First-principles data

[LAK ΔSCF on r2SCAN geometries] amorphous gallium zinc oxide with an atomic Ga:Zn ratio of 1:2, metal with a share of the trapped electrons at an O vacancy holding one H (charge -1; with two electrons trapped on metals) (remark: not checked against measurements; a learned potential made the glass; some sites may ionize in a larger cell; some sites include a lasting rearrangement of the glass; most sites are probably less stable than at charge +1): dispersion (1 s.d.) of zinc 2p core-level shifts among the 6 such sites occupied by zinc = 0.43 eV